Compound & System & Method & Remark & Isotropic ¹⁴N hyperfine coupling a [MHz] & Axial ¹⁴N hyperfine coupling b (A∥ = a + 2b) [MHz] \\
\hline
2H-aluminium nitride & hafnium–sulfur defect pair (Hf_Al–S_N), charge 0, spin 1, about C3v symmetry, nucleus: N with 3 Al at 1.84 to 1.86 Å and 1 Hf at 2.10 Å, 2.1 Å from the atom with the most spin, mean of 3 alike & r2SCAN on HSE06 geometries & in a test radical the isotropic part was over 25% off the all-electron value & 0.00 & 1.11 \\